Computed values

When a two-dimensional structure of hafnium tin sulfide HfSnS4 is calculated with HSE06, the valence band maximum below the vacuum level is 7.4 eV.

We ran vdW-DF2 on the (10-11) surface of Na3Bi [P-3c1] (10.3 Å film) and found that its valence band maximum below the vacuum level is 3.7 eV.